Simulation summary

At the r²SCAN level, PtTa on amorphous Al2O3 (remark: a learned potential made the glass; this method failed a lab check: effective work function on HfO₂) shows a Φ_m,eff of 4.30 eV.
According to r2SCAN+rVV10, YOF(0001) (R-3m) with a Ni2Ge(001) (Pnma) overlayer (remark: this method failed a lab check: work of separation) has an ideal work of separation of 0.592 J/m2.
At the r2SCAN+rVV10 level, TiO2(110) (P4_2/mnm) with a CuCl(110) (F-43m) overlayer shows an ideal work of separation of 0.340 J/m2, a minimum distance across the interface d_min of 1.90 Å and an interface dipole potential step ΔV of -0.401 eV.
According to r²SCAN, NiSi on GaSb(001) has a specific interfacial energy of 1.23 J/m2.
At the HSE06 with r2SCAN's spin-orbit shift level, 1L-YOBr/1L-MoO3 shows a theoretical E_g(bottom layer) of 3.04 eV and a theoretical E_g(top layer) of 5.89 eV.
According to r2SCAN+rVV10 with HSE06 band edges, BaTe(100) (Fm-3m) with a Tm(10-10) (P6_3/mmc) overlayer (remark: this method failed a lab check: a barrier's change between two metals on one substrate; 4f levels left out) has an n-type barrier height of 0.0885 eV and a p-type barrier height of 1.96 eV.
According to r2SCAN+rVV10 with HSE06 band edges, BaMg2As2(0001) (P-3m1)/KF(100) (Fm-3m), coincidence cell 2 has a valence band offset E_v(film) − E_v(substrate) of 6.86 eV and a conduction band offset E_c(film) − E_c(substrate) of 0.0299 eV.
According to r2SCAN+rVV10, GaAs(110) (F-43m) with a LiC(101) (Immm) overlayer has an ideal work of separation of 0.538 J/m2, a minimum distance across the interface d_min of 2.03 Å and an interface dipole potential step ΔV of -1.30 eV.